Calculated properties

monoclinic MgCdZn2O4 in Pm (under uniaxial strain of +2% in the [001] direction) was studied in PBE+D3, where its hole eff. mass (directional harmonic avg.) equals 0.528 mₑ.
Within PBEsol, monoclinic Al2TaBiO8 in P2 (remark: doubtful) is found to have a hole eff. mass (directional harmonic avg.) of 2.413 mₑ.
Within rVV10, trigonal W2S3Se in P3m1 is found to have a hole eff. mass (directional harmonic avg.) of 0.737 mₑ.
Within PBE, orthorhombic HfSnS4 in Pmmn is found to have a hole eff. mass (directional harmonic avg.) of 0.532 mₑ.
thenardite (disodium sulfate) was studied in PBE (remark: doubtful), where its hole eff. mass (directional harmonic avg.) equals 4.211 mₑ.
Within rSCAN, orthorhombic TiGeSi2O8 in Immm is found to have a hole eff. mass (directional harmonic avg.) of 1.466 mₑ.
Mg6Se5Te in R3 was studied in LDA, where its hole eff. mass (directional harmonic avg.) equals 0.558 mₑ.
Within PBE+D3(BJ), Bi3SbS3Te3 in R3m (+1% uniaxial strain along [1-100]) is found to have a hole eff. mass (directional harmonic avg.) of 0.260 mₑ, a strain energy of 0.490 meV per atom and a uniaxial stress σ (positive in tension) of 0.560 GPa.
Within LDA, rhombohedral Al3GaS6 in R3 is found to have a hole eff. mass (directional harmonic avg.) of 0.662 mₑ.
hexagonal Ga6N5P in P-6m2 was studied in PBE+D3 (remark: doubtful: the gap is so narrow that the bands may be inverted), where its hole eff. mass (directional harmonic avg.) equals 0.308 mₑ.
PbAl2TiO6 in I-42m was studied in PBEsol (remark: doubtful), where its hole eff. mass (directional harmonic avg.) equals 0.783 mₑ.
Within PBE, orthorhombic La4Se3S2O2 in Amm2 is found to have a hole eff. mass (directional harmonic avg.) of 1.229 mₑ.
Within r²SCAN+D3(BJ), monoclinic GeSiO4 in C2 (P = 3 GPa) (remark: doubtful) is found to have a hole eff. mass (directional harmonic avg.) of 3.561 mₑ.
Within PBE+D3(BJ), monoclinic W4S5Se3 in Pm is found to have a hole eff. mass (directional harmonic avg.) of 0.719 mₑ.
Within revPBE, rhombohedral ScGaN2 in R-3m is found to have a hole eff. mass (directional harmonic avg.) of 0.637 mₑ.
Within PBE, La2ScGaO6 in Fm-3m (remark: doubtful) is found to have a hole eff. mass (directional harmonic avg.) of 1.054 mₑ.